Formula  Space group  Case  Method  Remark  Result
wurtzite GaN  P6₃mc, No. 186  Ga-site Ni (Ni(Ga)), neutral defect with 3 unpaired electrons, concentration 1 × 10²⁰ cm⁻³, directionally averaged  r2SCAN + T-matrix and Boltzmann transport  this method missed its lab check; leaves out scattering by the defect's spin or reorientation  lattice thermal conductivity κL at 300 K for a boundary mean free path of 20 nm 20.4 W/(m·K); lattice thermal conductivity κL at 300 K for a boundary mean free path of 100 nm 56.9 W/(m·K); lattice thermal conductivity κL at 300 K for a boundary mean free path of 1000 nm 132 W/(m·K)
3C-SiC  F-43m, No. 216  C-site Te (Te(C)), charge +2, defect conc. 1E20 cm-3, w/o free-carrier scattering  HSE06 (partly with r2SCAN force constants) + T-matrix and Boltzmann transport  the same calculation in r2SCAN missed its lab check on dopants that give free carriers; may not be converged in the phonon mesh  lattice thermal conductivity κL at 300 K in the mass-only approximation for defect scattering 193 W/(m·K)
beta-Si₃N₄  -  interstitial O atom (Oᵢ), charge state -2, free-carrier scattering neglected, directionally averaged  PBEsol (partly with r2SCAN force constants) + T-matrix and Boltzmann transport  the same calculation in r2SCAN missed its lab check on dopants that give free carriers; the defect's scattering is probably a little low; this method makes the pure crystal's conductivity far too high  κph (T = 300 K, n_def = 1 × 10¹⁷ cm⁻³) 163 W/(m·K); κ_lat(300 K) at a defect concentration of 1×10¹⁸ cm⁻³ 161 W/(m·K); κ_lat(300 K) at a defect concentration of 1×10¹⁹ cm⁻³ 145 W/(m·K); lattice thermal conductivity at 300 K for a defect concentration of 1 × 10²⁰ cm⁻³ 90.9 W/(m·K); κph (T = 300 K, n_def = 1 × 10²¹ cm⁻³) 38.7 W/(m·K)
diamond cubic Si  Fd-3m  interstitial N, charge +1, no free-carrier scattering, 1e20 defects/cm³  HSE06 (partly with r2SCAN force constants) + T-matrix and Boltzmann transport  the same calculation in r2SCAN missed its lab check on dopants that give free carriers; from a small supercell, whose images affect the defect strongly  LTC at 300 K with the defect modelled as massless and altering only the interatomic force constants 81.1 W/(m·K)
zinc blende InAs  -  interstitial F atom (Fᵢ), charge -1, defect conc. 1E20 cm-3, w/o free-carrier scattering  HSE06 (partly with r2SCAN force constants) + T-matrix and Boltzmann transport  the same calculation in r2SCAN missed its lab check on dopants that give free carriers; the defect's scattering is probably a little low  LTC at 300 K with the defect modelled as massless and altering only the interatomic force constants 18.3 W/(m·K)
α-Ga2O3  R-3c  vacancy on O's site, charge +2, no free-carrier scattering, 1e20 defects/cm³, averaged over directions  PBEsol (partly with r2SCAN force constants) + T-matrix and Boltzmann transport  the same calculation in r2SCAN missed its lab check on dopants that give free carriers; the defect's scattering is probably a little low; the change in the bonds probably reaches beyond the atoms calculated; a lower structure may have been missed; this charge state may not be the stable one  lattice thermal conductivity κL at 300 K for a boundary mean free path of 20 nm 5.18 W/(m·K); lattice thermal conductivity κL at 300 K for a boundary mean free path of 100 nm 7.66 W/(m·K); lattice thermal conductivity κL at 300 K for a boundary mean free path of 1000 nm 11.0 W/(m·K)
zinc blende BP  -  P-site Ge (Ge(P)), q = -1, no scattering by free electrons or holes  PBEsol (partly with r2SCAN force constants) + T-matrix and Boltzmann transport  the same calculation in r2SCAN missed its lab check on dopants that give free carriers  κph (T = 300 K, n_def = 1 × 10¹⁷ cm⁻³) 492 W/(m·K); κ_lat(300 K) at a defect concentration of 1×10¹⁸ cm⁻³ 469 W/(m·K); κ_lat(300 K) at a defect concentration of 1×10¹⁹ cm⁻³ 367 W/(m·K); lattice thermal conductivity at 300 K for a defect concentration of 1 × 10²⁰ cm⁻³ 198 W/(m·K); κph (T = 300 K, n_def = 1 × 10²¹ cm⁻³) 76.4 W/(m·K)
m-HfO₂  -  Hf-site W (W(Hf)), +2 charge state, 1 × 10²⁰ defects per cm³, excluding scattering by free carriers, isotropic average  PBEsol (partly with r2SCAN force constants) + T-matrix and Boltzmann transport  the same calculation in r2SCAN missed its lab check on dopants that give free carriers; the change in the bonds probably reaches beyond the atoms calculated; the host's anharmonic force constants fit less well than usual  lattice thermal conductivity κL at 300 K in the mass-only approximation for defect scattering 13.1 W/(m·K)
wurtzite AlN  P63mc  Bi on Al's site, neutral, 1e20 defects/cm³, averaged over directions  HSE06 (partly with r2SCAN force constants) + T-matrix and Boltzmann transport  the same calculation in r2SCAN missed its lab check  lattice thermal conductivity κL at 300 K for a boundary mean free path of 20 nm 27.4 W/(m·K); lattice thermal conductivity κL at 300 K for a boundary mean free path of 100 nm 53.2 W/(m·K); lattice thermal conductivity κL at 300 K for a boundary mean free path of 1000 nm 73.7 W/(m·K)
zinc blende GaP  -  Ga-site Mg (Mg(Ga)), q = -1, no scattering by free electrons or holes  r2SCAN + T-matrix and Boltzmann transport  this method missed its lab check on dopants that give free carriers; the defect's scattering is probably a little low  κph (T = 300 K, n_def = 1 × 10¹⁷ cm⁻³) 104 W/(m·K); κ_lat(300 K) at a defect concentration of 1×10¹⁸ cm⁻³ 103 W/(m·K); κ_lat(300 K) at a defect concentration of 1×10¹⁹ cm⁻³ 94.5 W/(m·K); lattice thermal conductivity at 300 K for a defect concentration of 1 × 10²⁰ cm⁻³ 59.6 W/(m·K); κph (T = 300 K, n_def = 1 × 10²¹ cm⁻³) 23.8 W/(m·K)
cubic diamond (C)  -  interstitial H atom (Hᵢ), 1 × 10²⁰ cm⁻³ neutral defects, each with 1 unpaired spin  HSE06 (partly with r2SCAN force constants) + T-matrix and Boltzmann transport  the same calculation in r2SCAN missed its lab check; leaves out scattering by the defect's spin or reorientation; from a small supercell, whose images affect the defect strongly  lattice thermal conductivity κL at 300 K for a boundary mean free path of 20 nm 69.8 W/(m·K); lattice thermal conductivity κL at 300 K for a boundary mean free path of 100 nm 225 W/(m·K); lattice thermal conductivity κL at 300 K for a boundary mean free path of 1000 nm 630 W/(m·K)
zinc blende GeSi  F-43m, No. 216  Ge-site Hf (Hf(Ge)), ordered host, charge-neutral defect with hafnium relaxed off-center  PBEsol (partly with r2SCAN force constants) + T-matrix and Boltzmann transport  the same calculation in r2SCAN missed its lab check; from a small supercell, whose images affect the defect strongly; the real, disordered material conducts heat much less well  κph (T = 300 K, n_def = 1 × 10¹⁷ cm⁻³) 107 W/(m·K); κ_lat(300 K) at a defect concentration of 1×10¹⁸ cm⁻³ 95.6 W/(m·K); κ_lat(300 K) at a defect concentration of 1×10¹⁹ cm⁻³ 65.9 W/(m·K); lattice thermal conductivity at 300 K for a defect concentration of 1 × 10²⁰ cm⁻³ 29.8 W/(m·K)
wurtzite InN  P63mc  Zn on In's site, charge -1, no free-carrier scattering, averaged over directions  HSE06 (partly with r2SCAN force constants) + T-matrix and Boltzmann transport  the same calculation in r2SCAN missed its lab check on dopants that give free carriers; the defect's scattering is probably a little low  κph (T = 300 K, n_def = 1 × 10¹⁷ cm⁻³) 132 W/(m·K); κ_lat(300 K) at a defect concentration of 1×10¹⁸ cm⁻³ 132 W/(m·K); κ_lat(300 K) at a defect concentration of 1×10¹⁹ cm⁻³ 127 W/(m·K); lattice thermal conductivity at 300 K for a defect concentration of 1 × 10²⁰ cm⁻³ 97.8 W/(m·K); κph (T = 300 K, n_def = 1 × 10²¹ cm⁻³) 45.9 W/(m·K)
MgO  Fm-3m  Cu on Mg's site, charge -1, no free-carrier scattering  PBEsol (partly with r2SCAN force constants) + T-matrix and Boltzmann transport  the same calculation in r2SCAN missed its lab check on dopants that give free carriers; the defect's scattering is probably a little low  κph (T = 300 K, n_def = 1 × 10¹⁷ cm⁻³) 54.2 W/(m·K); κ_lat(300 K) at a defect concentration of 1×10¹⁸ cm⁻³ 53.9 W/(m·K); κ_lat(300 K) at a defect concentration of 1×10¹⁹ cm⁻³ 52.1 W/(m·K); lattice thermal conductivity at 300 K for a defect concentration of 1 × 10²⁰ cm⁻³ 43.3 W/(m·K); κph (T = 300 K, n_def = 1 × 10²¹ cm⁻³) 21.6 W/(m·K)
B3 AlAs  -  Al-site vanadium, uncharged, 2 unpaired e⁻  r2SCAN + T-matrix and Boltzmann transport  this method missed its lab check; leaves out scattering by the defect's spin or reorientation  κph (T = 300 K, n_def = 1 × 10¹⁷ cm⁻³) 100 W/(m·K); κ_lat(300 K) at a defect concentration of 1×10¹⁸ cm⁻³ 99.4 W/(m·K); κ_lat(300 K) at a defect concentration of 1×10¹⁹ cm⁻³ 90.6 W/(m·K); lattice thermal conductivity at 300 K for a defect concentration of 1 × 10²⁰ cm⁻³ 56.9 W/(m·K); κph (T = 300 K, n_def = 1 × 10²¹ cm⁻³) 23.5 W/(m·K)
α-Al₂O₃  R-3c, No. 167  Al-site Pd (Pd(Al)), charge state +1, free-carrier scattering neglected, directionally averaged  r2SCAN + T-matrix and Boltzmann transport  this method missed its lab check on dopants that give free carriers; the defect's scattering is probably a little low  κph (T = 300 K, n_def = 1 × 10¹⁷ cm⁻³) 39.5 W/(m·K); κ_lat(300 K) at a defect concentration of 1×10¹⁸ cm⁻³ 39.4 W/(m·K); κ_lat(300 K) at a defect concentration of 1×10¹⁹ cm⁻³ 38.2 W/(m·K); lattice thermal conductivity at 300 K for a defect concentration of 1 × 10²⁰ cm⁻³ 31.1 W/(m·K); κph (T = 300 K, n_def = 1 × 10²¹ cm⁻³) 16.3 W/(m·K)
diamond-cubic Ge  -  substitutional Sb atom (Sb(Ge)), q = +1, no scattering by free electrons or holes  r2SCAN + T-matrix and Boltzmann transport  this method missed its lab check on dopants that give free carriers  κph (T = 300 K, n_def = 1 × 10¹⁷ cm⁻³) 60.4 W/(m·K); κ_lat(300 K) at a defect concentration of 1×10¹⁸ cm⁻³ 60.2 W/(m·K); κ_lat(300 K) at a defect concentration of 1×10¹⁹ cm⁻³ 58.7 W/(m·K); lattice thermal conductivity at 300 K for a defect concentration of 1 × 10²⁰ cm⁻³ 49.5 W/(m·K); κph (T = 300 K, n_def = 1 × 10²¹ cm⁻³) 29.3 W/(m·K)
ZnInGaO4  R3m  Pt on In's site, ordered model, charge +1, no free-carrier scattering, averaged over directions  r2SCAN + T-matrix and Boltzmann transport  this method missed its lab check on dopants that give free carriers; the defect's scattering is probably a little low; the real, disordered material conducts heat much less well  κph (T = 300 K, n_def = 1 × 10¹⁷ cm⁻³) 24.8 W/(m·K); κ_lat(300 K) at a defect concentration of 1×10¹⁸ cm⁻³ 24.7 W/(m·K); κ_lat(300 K) at a defect concentration of 1×10¹⁹ cm⁻³ 24.5 W/(m·K); lattice thermal conductivity at 300 K for a defect concentration of 1 × 10²⁰ cm⁻³ 22.6 W/(m·K); κph (T = 300 K, n_def = 1 × 10²¹ cm⁻³) 15.6 W/(m·K)
cubic BAs  F-43m  interstitial Cu, charge +1, no free-carrier scattering, 1e20 defects/cm³  PBEsol (partly with r2SCAN force constants) + T-matrix and Boltzmann transport  the same calculation in r2SCAN missed its lab check on dopants that give free carriers  lattice thermal conductivity κL at 300 K for a boundary mean free path of 20 nm 18.3 W/(m·K); lattice thermal conductivity κL at 300 K for a boundary mean free path of 100 nm 47.0 W/(m·K); lattice thermal conductivity κL at 300 K for a boundary mean free path of 1000 nm 87.6 W/(m·K)
BN  F-43m  Zn on B's site, charge -1, no free-carrier scattering, 1e20 defects/cm³  HSE06 (partly with r2SCAN force constants) + T-matrix and Boltzmann transport  the same calculation in r2SCAN missed its lab check on dopants that give free carriers; the defect's scattering is probably a little low  lattice thermal conductivity κL at 300 K for a boundary mean free path of 20 nm 57.7 W/(m·K); lattice thermal conductivity κL at 300 K for a boundary mean free path of 100 nm 140 W/(m·K); lattice thermal conductivity κL at 300 K for a boundary mean free path of 1000 nm 241 W/(m·K)
alpha-BeO  -  Be-site Mg (Mg(Be)), charge state 0, 1×10²⁰ defects per cm³  PBEsol (partly with r2SCAN force constants) + T-matrix and Boltzmann transport  the same calculation in r2SCAN missed its lab check  300 K lattice thermal conductivity k⊥c 205 W/(m·K); c-axis lattice thermal conductivity κL at 300 K 215 W/(m·K)
cubic In₂O₃  -  In-site C (C(In)), In position with site symmetry C2, charge state q = +1, C off-centre in the optimised geometry, similar to an interstitial with a neighbouring vacancy, phonon scattering by mobile carriers omitted  r2SCAN + T-matrix and Boltzmann transport  this method missed its lab check on dopants that give free carriers; the defect's scattering is probably a little low; rough, as it's largely extrapolated to long waves; rough, as an atom is too loosely held to be harmonic  κph (T = 300 K, n_def = 1 × 10²¹ cm⁻³) 4.26 W/(m·K)
zinc blende InP  F-43m, No. 216  In-site Sn (Sn(In)), charge +1, defect conc. 1E20 cm-3, w/o free-carrier scattering  r2SCAN + T-matrix and Boltzmann transport  this method missed its lab check on dopants that give free carriers; the defect's scattering is probably a little low  LTC at 300 K with the defect modelled solely by changes in interatomic force constants 51.9 W/(m·K)